Computed values

According to r²SCAN, the (11-22) surface plane of Al3 Ru1 Th2 (P6₃/mmc, #194) has a work function φ of 3.41 eV.
At the r2SCAN+rVV10 level, the (121) surface of Ba3Pt4Sb4 (Immm) shows a work function φ of 3.42 eV.
At the r²SCAN level, the (0 0 1) surface plane of Ho2 P1 Se1 (Pmmn, #59) shows a work function φ of 2.72 eV.
According to r²SCAN, the (2 0 -1) surface plane of Ga5 Ir2 (C2/c, #15) has a work function φ of 4.53 eV.
At the r²SCAN level, the (100) surface of Hf2ZrSi2 (P4/mbm) shows a work function φ of 3.69 eV.
According to r²SCAN, the (10-12) surface plane of Al1 O1 Ti2 (P6₃/mmc, #194) has a work function φ of 3.45 eV.
According to r²SCAN, the (1 1 1) surface plane of Al6 Hf1 Mo1 (P4/mmm, #123) has a work function φ of 4.22 eV.
At the r2SCAN+D4 level, the (3 1 0) surface plane of As2 S1 Se6 (C2/m, #12) shows a work function φ of 5.42 eV.
When TiB2 (P6/mmm) is measured, the work function is 3.95 eV (Richardson constant A = 35 A/cm2/K2, thermionic emission). At the GGA-PBEsol level, the (10-12) surface plane of AlB2-type TiB₂ shows a work function φ of 4.10 eV.
At the r²SCAN level, the (1 1 1) surface plane of Ag1 Ni2 Zr2 (P4/mbm, #127) (spin polarization neglected) shows a work function φ of 3.80 eV.
According to r²SCAN, the (101) surface of Pd5PtSi (P4/mmm) has a work function φ of 4.80 eV.
At the r2SCAN+rVV10 level, the (1 1 0) surface plane of Eu1 La1 Mg4 (F-43m, #216) shows a work function φ of 3.43 eV.